Simulation summary

CoNiSi4 (R-3m, no. 166) | DFT-PBEsol | density of electronic states g(E) within roughly 0.2 eV on either side of the Fermi level: 0.179 states/eV per atom